Computed values

With r2SCAN+D3(BJ), we obtain for Y2ReO5 (P4/n) an average electron effective mass of 0.99 m0.